Simulation summary

| Crystal | Symmetry | Method | Result | experimental value |
|---|---|---|---|---|
| Ba4CaS5 | R-3m | r²SCAN+rVV10 shifted to the HSE06 gap | static index of refraction (electronic only) 2.12; high-frequency dielectric constant 4.48; n(589 nm) 2.21; Δn(λ → ∞) 0.006; optical birefringence at 589 nm 0.009; Abbe number (νd) 15 | - |
| RbCdGeP2 | P-1 | r²SCAN+rVV10 shifted to the HSE06 gap | static index of refraction (electronic only) 2.85; high-frequency dielectric constant 8.13; n(589 nm) 3.31; Δn(λ → ∞) 0.308; optical birefringence at 589 nm 0.508; direct absorption onset at α = 1 μm⁻¹ 2.02 eV | - |
| Ca2CrF6 | P4_2/mnm | r²SCAN+U shifted to the HSE06 gap | static index of refraction (electronic only) 1.44; high-frequency dielectric constant 2.08; n(589 nm) 1.45; Δn(λ → ∞) 0.012; optical birefringence at 589 nm 0.013; Abbe number (νd) 82 | - |
| Na2CdUCl8 | P2/m | r²SCAN+U shifted to the HSE06 gap | static index of refraction (electronic only) 1.71; high-frequency dielectric constant 2.93; n(589 nm) 1.74; Δn(λ → ∞) 0.060; optical birefringence at 589 nm 0.066; Abbe number (νd) 35 | - |
| Li2TcF6 | P-31m | r²SCAN shifted to the HSE06 gap | static index of refraction (electronic only) 1.59; high-frequency dielectric constant 2.54; n(589 nm) 1.61; Δn(λ → ∞) 0.006; optical birefringence at 589 nm 0.008; Abbe number (νd) 53 | - |
| Ba6Bi3Sb | P2_1/c | r²SCAN+rVV10 shifted to the HSE06 gap | static index of refraction (electronic only) 2.97; high-frequency dielectric constant 8.81; n(589 nm) 3.71; Δn(λ → ∞) 0.088; optical birefringence at 589 nm 0.370; direct absorption onset at α = 1 μm⁻¹ 1.18 eV | - |
| Na3Li2I3Br2 | I4/mmm | r²SCAN shifted to the HSE06 gap + spin-orbit coupling | static index of refraction (electronic only) 1.79; high-frequency dielectric constant 3.22; n(589 nm) 1.84; Δn(λ → ∞) 0.010; optical birefringence at 589 nm 0.010; Abbe number (νd) 26 | - |
| C4H12ClP | P6_3mc | r²SCAN+rVV10 shifted to the HSE06 gap | static index of refraction (electronic only) 1.57; high-frequency dielectric constant 2.47; n(589 nm) 1.59; Δn(λ → ∞) 0.009; optical birefringence at 589 nm 0.010; Abbe number (νd) 53 | - |
| C15H18FeLiN | P-1 | r²SCAN+rVV10 shifted to the HSE06 gap | static index of refraction (electronic only) 1.75; high-frequency dielectric constant 3.08; n(589 nm) 1.78; Δn(λ → ∞) 0.101; optical birefringence at 589 nm 0.120; Abbe number (νd) 40 | - |
| NaPO3 | P-1 | r²SCAN shifted to the HSE06 gap | static index of refraction (electronic only) 1.53; high-frequency dielectric constant 2.33; n(589 nm) 1.54; Δn(λ → ∞) 0.034; optical birefringence at 589 nm 0.035; Abbe number (νd) 83 | NaPO3 (phase not stated): refractive index 1.51 (at 589 nm, insoluble form, single index listed) |
| Sr2ZrGeS5 | Cmc2_1 | r²SCAN shifted to the HSE06 gap | static index of refraction (electronic only) 2.75; high-frequency dielectric constant 7.59; n(589 nm) 3.28; Δn(λ → ∞) 0.235; optical birefringence at 589 nm 0.626; direct absorption onset at α = 1 μm⁻¹ 1.26 eV | - |
| Cu6NbVTe8 | P-42m | r²SCAN+rVV10 shifted to the HSE06 gap | static index of refraction (electronic only) 3.28; high-frequency dielectric constant 10.7; n(589 nm) 4.40; Δn(λ → ∞) 0.004; optical birefringence at 589 nm 0.272; direct absorption onset at α = 1 μm⁻¹ 1.68 eV | - |
| CaLa2PtO6 | P21/c | r²SCAN shifted to the HSE06 gap | static index of refraction (electronic only) 2.14; high-frequency dielectric constant 4.56; n(589 nm) 2.19; Δn(λ → ∞) 0.034; optical birefringence at 589 nm 0.037; Abbe number (νd) 31 | - |
| Rb2CuBr2Cl4 | I4/mmm | r²SCAN+rVV10 shifted to the HSE06 gap | static index of refraction (electronic only) 1.99; high-frequency dielectric constant 3.98; n(589 nm) 2.18; Δn(λ → ∞) 0.358; optical birefringence at 589 nm 0.442; direct absorption onset at α = 1 μm⁻¹ 2.24 eV | - |
| K2Pa2O5F2 | I4/mmm | r²SCAN shifted to the HSE06 gap | static index of refraction (electronic only) 1.74; high-frequency dielectric constant 3.03; n(589 nm) 1.77; Δn(λ → ∞) 0.080; optical birefringence at 589 nm 0.087; Abbe number (νd) 36 | - |
| Sc2(SeO3)3 | P6_3/m | r²SCAN shifted to the HSE06 gap | static index of refraction (electronic only) 1.79; high-frequency dielectric constant 3.21; n(589 nm) 1.82; Δn(λ → ∞) 0.082; optical birefringence at 589 nm 0.086; Abbe number (νd) 38 | - |
| Ca2TeO5 | P2_1/c | r²SCAN shifted to the HSE06 gap | static index of refraction (electronic only) 1.83; high-frequency dielectric constant 3.35; n(589 nm) 1.86; Δn(λ → ∞) 0.029; optical birefringence at 589 nm 0.029; Abbe number (νd) 44 | - |
| BaYSi4N7 | P6_3mc | r²SCAN shifted to the HSE06 gap | static index of refraction (electronic only) 2.14; high-frequency dielectric constant 4.60; n(589 nm) 2.19; Δn(λ → ∞) 0.007; optical birefringence at 589 nm 0.010; Abbe number (νd) 35 | - |
| Fr2NaMoBr6 | Fm-3m | r²SCAN+U+rVV10 shifted to the HSE06 gap | static index of refraction (electronic only) 1.91; high-frequency dielectric constant 3.64; n(589 nm) 1.97; Abbe number (νd) 21; direct absorption onset at α = 1 μm⁻¹ 3.69 eV; calculated absorption edge offset above Eg 0.60 eV | - |
| ScSe2Br2 | P-1 | r²SCAN+rVV10 shifted to the HSE06 gap | static index of refraction (electronic only) 2.39; high-frequency dielectric constant 5.73; n(589 nm) 3.13; Δn(λ → ∞) 0.268; optical birefringence at 589 nm 0.824; direct absorption onset at α = 1 μm⁻¹ 2.06 eV | - |
| Cs2KBi | P6_3/mmc | r²SCAN+rVV10 shifted to the HSE06 gap | static index of refraction (electronic only) 2.72; high-frequency dielectric constant 7.41; n(589 nm) 1.58; Δn(λ → ∞) 0.087; optical birefringence at 589 nm 1.548; direct absorption onset at α = 1 μm⁻¹ 0.87 eV | - |
| RbPbCl3 | R-3 | r²SCAN+rVV10 shifted to the HSE06 gap | static index of refraction (electronic only) 1.77; high-frequency dielectric constant 3.13; n(589 nm) 1.81; Δn(λ → ∞) 0.017; optical birefringence at 589 nm 0.020; Abbe number (νd) 25 | - |
| CsEr5S8 | C2/m | r²SCAN+rVV10 shifted to the HSE06 gap | static index of refraction (electronic only) 2.28; high-frequency dielectric constant 5.20; n(589 nm) 2.40; Δn(λ → ∞) 0.091; optical birefringence at 589 nm 0.114; Abbe number (νd) 14 | - |
| YWO4 | Cmmm | r²SCAN+U shifted to the HSE06 gap | static index of refraction (electronic only) 2.21; high-frequency dielectric constant 4.88; n(589 nm) 2.31; Δn(λ → ∞) 0.285; optical birefringence at 589 nm 0.342; direct absorption onset at α = 1 μm⁻¹ 3.41 eV | - |
| PbSnAt4 | P2/m | r²SCAN shifted to the HSE06 gap + spin-orbit coupling | static index of refraction (electronic only) 3.23; high-frequency dielectric constant 10.4; n(589 nm) 3.82; Δn(λ → ∞) 0.296; optical birefringence at 589 nm 0.206; direct absorption onset at α = 1 μm⁻¹ 0.97 eV | - |
| C5H8O7P2S2 | C2/c | r²SCAN+rVV10 shifted to the HSE06 gap | static index of refraction (electronic only) 1.78; high-frequency dielectric constant 3.17; n(589 nm) 1.82; Δn(λ → ∞) 0.230; optical birefringence at 589 nm 0.265; Abbe number (νd) 28 | - |
| CeNpS4 | P4/mmm | r²SCAN shifted to the HSE06 gap | static index of refraction (electronic only) 3.12; high-frequency dielectric constant 9.74; n(589 nm) 4.41; Δn(λ → ∞) 0.010; optical birefringence at 589 nm 0.243; direct absorption onset at α = 1 μm⁻¹ 1.80 eV | - |
| K4Eu2UGe4O16 | P-1 | r²SCAN shifted to the HSE06 gap | static index of refraction (electronic only) 1.68; high-frequency dielectric constant 2.81; n(589 nm) 1.70; Δn(λ → ∞) 0.040; optical birefringence at 589 nm 0.041; Abbe number (νd) 45 | - |
| C-type FeP3O9 | - | r²SCAN+U shifted to the HSE06 gap | static index of refraction (electronic only) 1.67; high-frequency dielectric constant 2.78; n(589 nm) 1.69; Δn(λ → ∞) 0.024; optical birefringence at 589 nm 0.026; Abbe number (νd) 34 | - |
| Li2Sr2AsP | P-6m2 | r²SCAN shifted to the HSE06 gap | static index of refraction (electronic only) 2.68; high-frequency dielectric constant 7.16; n(589 nm) 3.20; Δn(λ → ∞) 0.221; optical birefringence at 589 nm 0.704; direct absorption onset at α = 1 μm⁻¹ 2.10 eV | - |
| C5H6Br2N2 | Cmce | r²SCAN+rVV10 shifted to the HSE06 gap | static index of refraction (electronic only) 1.82; high-frequency dielectric constant 3.32; n(589 nm) 1.88; Δn(λ → ∞) 0.434; optical birefringence at 589 nm 0.501; Abbe number (νd) 18 | - |
| BaCaSi | Pnma | r²SCAN shifted to the HSE06 gap | static index of refraction (electronic only) 3.69; high-frequency dielectric constant 13.6; n(589 nm) 3.79; Δn(λ → ∞) 0.114; optical birefringence at 589 nm 0.763; direct absorption onset at α = 1 μm⁻¹ 0.69 eV | - |